compound & symmetry & functional & result & measured \\
\hline
TiCo₆Ga & P4/mmm & DFT (r2SCAN) & Js 0.93 T; spin polarization P at the Fermi energy -55 % & - \\
MnTeS & P3m1 & r2SCAN+rVV10 & Js 0.55 T; spin polarization P at the Fermi energy 68 % & - \\
Hf6Co7Ga16 & Fm-3m & DFT (r2SCAN) & Js 0.12 T; spin polarization P at the Fermi energy -49 % & - \\
Na2Cu(OH)4 & Pna21 & DFT (r2SCAN) & Js 0.12 T & - \\
SrLaGe & Pnma & DFT (r2SCAN) & Js 0.12 T; spin polarization P at the Fermi energy 86 % & - \\
Tl2PbPu3O12 & P-1 & r2SCAN+U & Js 0.077 T & - \\
Co₃Pt & Cmmm & DFT (r2SCAN) & Js 1.48 T; spin polarization P at the Fermi energy -66 % & Co3Pt (phase not stated): saturation magnetisation 1.382 T \\
SrNiN & Pnma & DFT (r2SCAN) & Js 0.074 T; spin polarization P at the Fermi energy 15 % & - \\
Y₃Si₂ & Immm & DFT (r2SCAN) & Js 0.075 T; spin polarization P at the Fermi energy 29 % & - \\
YAm₃N₄ & Cmmm & DFT (r2SCAN) & Js 1.71 T; spin polarization P at the Fermi energy 100 % & - \\
Fr₆I₂Cl₃ & C2/m & r2SCAN+rVV10 & Js 0.017 T; spin polarization P at the Fermi energy 57 % & - \\